DFT results

## Ga- and P-codoped o-Hf0.5Zr0.5O2 (Pca2₁), Ga at 3.12% and P at 3.12% of the cation sublattice, fully relaxed at zero stress, one Hf15Zr15GaPO64 special quasirandom structure, uniform switching path that exchanges the polar and spacer layers
DFT (LDA) results
remark: not checked against measurements
energy offset of the reversed-polarization state from the starting state, without dopant migration: -7.8 meV per formula unit
c-axis spontaneous polarization, half the polarization change on switching: 47.8 μC cm⁻²